Sn2GeSSe5, Sb replacing Sn (Sb_Sn) (next to 2 S and 4 Se) in a sheet, 1-in-6 replacement by r²SCAN (remark: doubtful) → net μ_spin per cell 1 μB
CuAlO2 (space group Pna21), (100) surface, 10.4 Å film by GGA-PBEsol → average distance from each atom to its closest neighbor 1.771 Å, slab thickness d between the centres of the outermost atoms 9.467 Å, shortest nearest-neighbor distance 1.692 Å
PbSnSSe (space group R3m), (11-20) surface, 4.3 Å film by GGA-PBE → calculated bandgap 1.40 eV
rhombohedral Sb2Te3 (space group R-3m), 2D sheet, number of layers: 1 by HSE → calculated bandgap 1.02 eV [expt.: bulk Sb2Te3 (tetradymite, R-3m): band gap = 0.3 eV (298 K)]
(11-20) trigonal ordered CdS0.5Se0.5 surface (space group P3m1), 6.3 Å thick layer by HSE06@PBE → calculated bandgap 2.74 eV
trigonal Zn3Hg3STe5 (space group P3m1) by GGA-PBEsol → C33 90.53 GPa, C44 14.77 GPa, Poisson's ratio from the Hill-averaged bulk and shear moduli 0.338
trigonal SnSTe (space group P3m1) by r2SCAN+D3(BJ) → mean atomic volume 27.4 A^3/atom
(11-20) WC-type NbN surface (space group P-6m2), 7.3 Å thick layer by GGA-PBE (remark: doubtful: it includes the strain energy of another functional's geometry) → specific surface energy 2.89 J/m2
monoclinic SnPb4Te5 (space group C2/m) by MACE-MPA-0 (machine-learned potential) → heat of formation -0.41 eV atom⁻¹
(11-20) trigonal CaGe2 surface (space group P-3m1), 14.2 Å thick layer by GGA-PBE → specific surface energy 0.64 J/m2
(0 0 1) pyrite-type PdSb2 surface, 6.5 Å thick layer by AM05 (remark: doubtful: it includes the strain energy of another functional's geometry) → specific surface energy 0.77 J/m2
orthorhombic CuY2NaS4 (space group Cmcm), As replacing S (As_S) (next to 2 Cu), 6.25% As doping by GGA-PBEsol (remark: doubtful) → net μ_spin per cell 0.273 μB, largest local magnetic moment (spin contribution) 0.043 μB
(0 0 1) monoclinic CoIrSi2 surface (space group P21), 4.6 Å thick layer by r2SCAN+rVV10 → electron work function 4.78 eV
Zr3O (space group P6322), W substituting for Zr, 1 in 18 by GGA-PBEsol → electronic density of states near the Fermi level (within about 0.4 eV) 0.660 states/eV per atom
orthorhombic ordered Zr0.5Ti0.5Si (space group Pmn21), neutral interstitial N (N_i), 32-site supercell by GGA-PBEsol → electronic density of states near the Fermi level (within about 0.4 eV) 0.380 states/eV per atom
B1 RbI, neutral interstitial Cu (Cu_i), supercell size: 32 atoms, chemical potential limit: I-rich by MACE-MPA-0 (machine-learned potential) → E_f 2.00 eV